surface reaction Si2H6* + Cl* ⟶ SiH3SiH2* + HCl* over Si-terminated NbSi2(10-12) with 9.1 nm⁻² of preadsorbed Cl, surface cell area 1.53 nm² by rev-vdW-DF2 (remark: not checked against measurements; the surface itself rearranges; the layer rearranges into a lower form than its reference; an adsorbed state may be short-lived; it may split as it lands; the layer rearranges into a higher form than its reference, and a lower one may exist; the layer has a lower arrangement that the search missed; the search may have missed a lower arrangement of the layer; may include a further rebuilding of the surface) => reaction energy at infinite separation of the adsorbed species 1.11 eV
bare GaN(10-10), surface Ga atom (bonded to 3 N, and to Mo of the adsorbate; level with the adsorbate-free surface's top heavy atom) beside intact adsorbed Mo(CO)6, coverage 1.01 per nm² by PBEsol ΔSCF on r²SCAN+rVV10 geometries (remark: its lab check passed, but had no case like this; its calibration, in a metal, may not carry over) => BE(Ga 2p3/2) relative to E_vac of the surface prior to adsorption (single-line experimental calibration) 1122.41 eV
amorphous In2O3, In atom (neighbours O at 2.09, 2.13, 2.16 and 2.19 Å; H at 1.84 Å; nearest metal In at 3.19 Å; 1.84 Å from the defect) at an O vacancy with one H 2.5 Å away (charge -1; as H on metal; the missing O was bonded to 3 In; the metals nearest to the vacant site are In at 1.7 Å, In at 2.0 Å, In at 2.5 Å, In at 3.3 Å and In at 4.0 Å) by r²SCAN (remark: such values missed their lab check, which had only other elements; a learned potential made the glass; it may ionize in a larger cell; metals trap two of the electrons, and in HSE06 such forms are almost never as stable as charge +1) => indium-115 quadrupolar coupling C_Q -139 MHz, electric field gradient asymmetry parameter 0.85
gaseous Ti(SiH3)(NMe2)3, name: tris(dimethylamido)(silyl)titanium by ωB97X-D3(BJ) => Hirshfeld charge on Ti 0.40 e, summed Hirshfeld charge of the atoms in the silyl ligand -0.23 e, Hirshfeld charge per dimethylamido ligand -0.06 e
a Si dangling bond (backed by three C) near the interface of nitrided SiO2 on the polar faces of 4H-SiC, 0.7 Å into the 4H-SiC from interface 1, the Si face, (0001), of 4H-SiC against nitrided SiO2, total charge -1, reaction: Si-H + H in a bond of the channel → bare Si + H2 by r²SCAN (remark: one path at one site in one model; only one step of a longer route, starting from an intermediate; only H's modes are counted; the same calculation in HSE06 missed its lab check) => ΔZPE of the forward barrier for H -0.064 eV, ZPE correction to the forward barrier (D) -0.045 eV, ZPVE correction to the reverse reaction barrier with H -0.003 eV, ZPVE correction to the reverse reaction barrier with D -0.002 eV, reaction ZPE change, products minus reactants, with ¹H -0.061 eV, ZPE correction to the reaction energy (D) -0.043 eV
amorphous In-Ga-Zn oxide (In:Ga:Zn = 3:2:1), Ga atom (bonded to 4 O; 2.36 Å from the defect) at interstitial H (charge -1; as a hydroxyl; nearest metals Ga at 2.4 Å, In at 2.5 Å, In at 2.8 Å, In at 3.0 Å and In at 3.6 Å) by HSE06 on r²SCAN geometries (remark: such values missed their lab check; a learned potential made the glass; it may ionize in a larger cell; metals trap two of the electrons, and in HSE06 such forms are almost never as stable as charge +1) => C_Q(⁷¹Ga) -20.4 MHz
Ru (space group P63/mmc), cleavage through a sheet of W on Ru sites in the (0001) plane, 3.95 W per nm² or 1 per 4 primitive cells of the plane, neutral cell, cut between atomic planes 2.13 Å apart by PBEsol on rescaled r²SCAN geometries (remark: not checked against measurements) => W_sep(with W) − W_sep(pure) per W atom for rigid cleavage 0.16 eV, maximum traction under rigid separation (estimated at the r2SCAN peak-traction opening) 42.9 GPa, relative change in cohesive strength vs. the pure crystal (estimated at the r2SCAN peak-stress separation) 1.9 %
VN (space group P-6m2, hexagonal), niobium diffusion via vacancies, substituting for V, as a complex with a vacant V site by RPBE on r²SCAN geometries (remark: not checked against measurements; activation energies built on it missed their lab check) => in-plane migration barrier, (001) plane 2.85 eV, upper bound on the 3D migration barrier 3.08 eV, highest transition-state energy among the impurity hops, referenced to the ground-state impurity–vacancy complex 2.85 eV
alpha-Al2O3 (space group R-3c, rhombohedral), defect pair of fluorine incorporated on the oxygen sublattice and nitrogen incorporated on the oxygen sublattice, charge +1, spin 1/2, about C1 symmetry, nucleus: O with 4 Al at 1.85 to 2.03 Å, 2.72 Å from the atom with the most spin by HSE06 => ¹⁷O isotropic hyperfine coupling constant -13.4 MHz, anisotropic part b of the ¹⁷O hyperfine interaction (A∥ = a_iso + 2b) -6.72 MHz, eQV_zz/h at the ¹⁷O nucleus 2.35 MHz, asymmetry parameter η 0.59, net unpaired spin inside the atomic Voronoi polyhedron 0.038 electrons, PAW-sphere s spin population of the atom 0.002 electrons
MoC (space group P-6m2, hexagonal), germanium diffusion via vacancies, on the Mo sublattice, in a pair with one Mo vacancy by RPBE on r²SCAN geometries (remark: not checked against measurements; activation energies built on it missed their lab check) => in-plane migration barrier, (001) plane 2.71 eV, upper bound on the 3D migration barrier 3.26 eV, highest transition-state energy among the impurity hops, referenced to the ground-state impurity–vacancy complex 0.40 eV
decomposition of SiH4* to SiH3* + H* on Ni/Si-terminated NiSi(111) preloaded with 1.9 (EtCp)/nm², surface cell area 1.54 nm² by harmonic transition-state theory on rev-vdW-DF2 (remark: this method missed its lab check on clean surfaces' barriers; an adsorbed state may be short-lived; the saddle has no imaginary mode on a rigid slab) => log10 k_f(200 °C) in s⁻¹ 9.4, log10 k_f(300 °C) in s⁻¹ 9.7, log10 k_f(400 °C) in s⁻¹ 9.9
amorphous In-Ga-Zn oxide (In:Ga:Zn = 1:1:2), Ga atom (with a share of the trapped electrons; neighbours O at 1.87, 1.89 and 1.94 Å; nearest metal Zn at 2.34 Å; 2.52 Å from the defect) at interstitial H (charge -1; as a hydroxyl; nearest metals Ga at 2.3 Å, Zn at 2.5 Å, Ga at 2.5 Å, Ga at 2.8 Å and Zn at 3.0 Å) by LAK ΔSCF on r²SCAN geometries (remark: not checked against measurements; a learned potential made the glass; metals trap two of the electrons, and in HSE06 such forms are almost never as stable as charge +1; includes a lasting rearrangement of the glass; without the cell's charged background, about 0.2 eV higher per unit of positive charge) => ΔE_B(Ga 2p) with respect to the pristine-film Ga average -0.75 eV
gaseous La(SiMe3)Cl2⁺, doublet, cation of: dichloro(trimethylsilyl)lanthanum by ωB97X-D3(BJ) => zero-point vibrational energy (ZPVE) 3.087 eV
SiO2(101) (α-cristobalite, 4.9 single silanols/nm²), reaction O-H* + AlH3(NEtMe2) → O-AlH2(NEtMe2)* + H2 (first ligand exchange), 1.63 nm² supercell by r²SCAN+rVV10 => hydrogen-hydrogen distance at the transition state for the bond the reaction forms 1.49 angstrom, saddle-point distance R(Al···O) of the bond formed in the reaction 2.41 angstrom, TS bond length of the scissile O-H bond 0.99 angstrom, TS bond length of the scissile Al-H bond 1.69 angstrom
2H-WS2 (space group P63/mmc), N on S's site next to N on S's site, 2H polytype, at the measured lattice, charge 0, Cs symmetry, local vibrational mode: the 6th highest of 8, shared by the defect's N and N by r²SCAN => mode frequency (harmonic) 568 cm^-1, harmonic vibrational wavenumber after double ¹⁴N → ¹⁵N substitution of the defect's two N atoms 550 cm^-1
N(ads) on Mo(110) with an existing CO coverage of 10.7 nm⁻², surface cell area 1.12 nm² by rev-vdW-DF2 (remark: this method missed its lab check on clean surfaces) => energy of formation from NH3(g) and H2(g) 0.00 eV, ΔE_ads relative to the clean surface (positive = weaker adsorption) 0.94 eV
B4 ZnO, defect pair of silicon incorporated on the zinc sublattice and the hydrogen interstitial, total magnetization (μB): 1 for q = +2, 0 for q = +1 by HSE06 (remark: one charge is never the lowest (negative U); the pair isn't bound at some charges) => mass-weighted displacement ΔQ between charge states +2 and +1 2.71 amu^½ Å, ΔR_max between charge states +2 and +1 0.52 angstrom
individual palladium adatom on the surface of monolayer 1T-PtSe2 by PBEsol (remark: the same calculation in r2SCAN+rVV10 missed its lab check on metal adatoms) => adatom adsorption energy, E_ads = E(slab+atom) − E(slab) − E(atom) -2.842 eV
InGaZnO4 (space group P2/m, monoclinic), defect pair of hafnium incorporated on the indium sublattice and the fluorine interstitial, cations ordered, In site, first shell of 6 O with mean distance 2.19 Å, m_tot = 1 μB at q = +1 and 0 μB at q = 0, metastable (not lowest-energy) state at q = +1 by HSE06 => charge-state transition level (+/0) referenced to the VBM 0.40 eV, charge-state transition level (+/0) under the CBM 2.62 eV
Zn2SnO4 (P4122), with 25% of Sn replaced by W (3.1 × 10^21 cm^-3), periodic dopants in charge state q = 0, undoped lattice parameters from r2SCAN, w/o SOC by TASK on r²SCAN geometries (remark: not checked against measurements) => majority-channel W d-level centroid in the conduction band, E − E_VBM 3.80 eV, lower edge of the majority-spin W d band in the conduction band relative to the VBM 3.55 eV, top of the majority-spin W d level in the conduction band above the valence band edge 4.04 eV, occupation of the W d level in the conduction band in the majority-spin channel 0.0 %, share on W of the majority-spin W d level in the conduction band 75 %
clean Si(001)-(2×1) surface with rebonded SB step edges, reaction NH3(g) → NH2* + H* (dissociative adsorption) at the two atoms of the upper terrace's last dimer (bare Si and bare Si), 4.73 nm² surface cell by HSE06-D3(BJ)//r²SCAN+rVV10 (remark: r2SCAN+rVV10 missed its lab check on barriers; the steps were kept buckled, though a level form with spins is lower in some methods) => activation energy from the adsorbed state 1.16 eV, transition-state energy relative to the separated reactants -0.47 eV, E_a,rev 1.69 eV
hydroxylated m-ZrO2(001) with 7.5 bridging OH groups per nm², reaction O-H* + O-HfCl3* → (O)2HfCl2* + HCl (later ligand exchange; following O-H* + HfCl4 → O-HfCl3* + HCl; the grafted Hf is bonded to two O and one OH of the surface), 1.07 nm² surface cell by rev-vdW-DF2//r²SCAN+rVV10 (remark: r2SCAN+rVV10 missed its lab check on barriers; a lower path may exist; the path ends above the lowest product, and the step's own rise may be far lower; the saddle may be that of another motion) => overall barrier height, largest energy difference between any state and a later, higher one, counting desorption 2.10 eV
amorphous In-Ga-Zn oxide (In:Ga:Zn = 2:1:3), mean spectrum of 8 random O atoms, defect-free, quenched sample 2, 1 eV broadening, energy scale calibrated to ZnO's measured peak by LAK with a full core hole on r²SCAN geometries (remark: not checked against measurements; a learned potential made the glass) => cross-section at the top of the only O K-edge NEXAFS peak 0.99 Mb
Pd2Si (space group P-62m, hexagonal), cadmium incorporated on the silicon sublattice, lowest-energy inequivalent site by r²SCAN => Bader charge on Cd 0.43 e, local magnetic moment on Cd 0 μ_B, defect relaxation volume 9.3 Å3, minimum Cd-Pd distance 2.62 angstrom, minimum Cd-Si distance 3.33 angstrom